Relaxed structures from a DFT study of the gas-phase ligand exchange GaH2(CH3) + BH3 → GaH3 + BH2CH3

They can include metastable forms and fragments. Learned potentials proposed many of the starting structures.

The reactants' complex (1 B, 1 C, 1 Ga and 8 H atoms, singlet), relaxed in ωB97X-D3(BJ):
11
pbc="F F F"
Ga -0.822 -0.135 0.022
C 0.022 -0.469 1.748
H -0.405 0.19 2.52
H 1.106 -0.292 1.695
H -0.15 -1.508 2.068
H -2.309 -0.249 -0.421
H 0.215 -0.706 -1.317
B 0.554 0.511 -1.568
H 0.172 0.751 -2.679
H 1.716 0.618 -1.291
H -0.099 1.29 -0.778
